formula & case & method & remark & result \\
\hline
near-interface Si dangling bond with three C neighbours at nitrided SiO$_2$ on the (0001) and (000-1) faces of 4H-SiC & 0.7 Å into the 4H-SiC from interface 1, the Si face, (0001), of 4H-SiC against nitrided SiO2, total charge 0, reaction: Si• + H2 → Si-H + H & RPBE & one path at one site in one model; the same calculation in HSE06 missed its lab check & E$_{IS}$ − E(DB⁰) − E(H$_2$, gas) 0.47 eV; reaction energy for infinitely separated reactants and products 0.90 eV \\
a Si dangling bond (backed by two O and one Si) near the interface of SiO2 on Si(111) & 1.4 Å into the amorphous SiO2 from interface 1, total charge 0, reaction: Si• + H2 → Si-H + H & r2SCAN meta-GGA & one path at one site in one model; the released atom ends up bonded, not free; an end point may not be fully relaxed; the same calculation in HSE06 missed its lab check & E$_{IS}$ − E(DB⁰) − E(H$_2$, gas) 0.06 eV; reaction energy for infinitely separated reactants and products 0.83 eV \\
N dangling bond (backed by three Ga) near the interface of Si$_3$N$_4$ on the polar faces of GaN & 0.9 Å into the GaN from interface 2, the N face, (000-1), of GaN against Si3N4, total charge 0, reaction: N• + H2 → N-H + H & r2SCAN meta-GGA & one path at one site in one model; the released atom ends up bonded, not free; an end point may not be fully relaxed; not checked against measurements & E$_{IS}$ − E(DB⁰) − E(H$_2$, gas) 0.10 eV; saddle-point energy relative to the neutral dangling bond and H$_2$ at infinite separation 0.36 eV; final-state energy, E$_{FS}$, with the bare neutral dangling bond and H$_2$ in the gas phase as the energy zero -0.50 eV; reaction energy for infinitely separated reactants and products -0.16 eV \\
threefold-coordinated Si with a dangling bond and three Si neighbours near the interface of SiO$_2$ with Si$_{0.75}$Ge$_{0.25}$(001) pseudomorphically strained to Si & 0.8 Å into the Si0.75Ge0.25 from interface 2, total charge 0, reaction: Si• + H2 → Si-H + H & RPBE & one path at one site in one model; the released atom ends up bonded, not free; an end point may not be fully relaxed; the same calculation in HSE06 missed its lab check & E$_{IS}$ − E(DB⁰) − E(H$_2$, gas) 0.55 eV; saddle-point energy relative to the neutral dangling bond and H$_2$ at infinite separation 1.62 eV; reaction energy for infinitely separated reactants and products 1.41 eV \\
near-interface Ga dangling bond with three As back-bonds at HfO$_2$/GaAs(110) & 1.0 Å into the GaAs from interface 1, the upper (110) face of GaAs against HfO2, total charge 0, reaction: Ga• + H2 → Ga-H + H & LC-ωPBE & one path at one site in one model; the H2 is bound to the site; the released atom ends up bonded, not free; an end point may not be fully relaxed; not checked against measurements & E$_{IS}$ − E(DB⁰) − E(H$_2$, gas) 0.45 eV; saddle-point energy relative to the neutral dangling bond and H$_2$ at infinite separation 1.19 eV; reaction energy for infinitely separated reactants and products 1.18 eV \\
Ge dangling bond (O_3≡Ge•) near the nitrided GeO$_2$/Ge(001) interface & 5.1 Å into the amorphous GeO2 from interface 1, total charge 0, reaction: Ge• + H2 → Ge-H + H & r2SCAN+rVV10 & one path at one site in one model; not checked against measurements & E$_{IS}$ − E(DB⁰) − E(H$_2$, gas) -0.04 eV; reaction energy for infinitely separated reactants and products 1.05 eV \\
a Si dangling bond (backed by three O) near the interface of SiO2 on Si0.5Ge0.5(001) strained to Si & 3.6 Å into the amorphous SiO2 from interface 2, total charge 0, reaction: Si• + H2 → Si-H + H & r2SCAN+rVV10 & one path at one site in one model; the same calculation in HSE06 missed its lab check & E$_{IS}$ − E(DB⁰) − E(H$_2$, gas) -0.10 eV; saddle-point energy relative to the neutral dangling bond and H$_2$ at infinite separation 0.37 eV; final-state energy, E$_{FS}$, with the bare neutral dangling bond and H$_2$ in the gas phase as the energy zero 0.29 eV; reaction energy for infinitely separated reactants and products 0.42 eV \\
N dangling bond (backed by three Ga) near the interface of SiO$_2$ on the polar faces of GaN & 0.8 Å into the GaN from interface 2, the N face, (000-1), of GaN against SiO2, total charge 0, reaction: N• + H2 → N-H + H & r2SCAN meta-GGA & one path at one site in one model; not checked against measurements & E$_{IS}$ − E(DB⁰) − E(H$_2$, gas) -0.03 eV; final-state energy, E$_{FS}$, with the bare neutral dangling bond and H$_2$ in the gas phase as the energy zero -0.34 eV; reaction energy for infinitely separated reactants and products -0.27 eV \\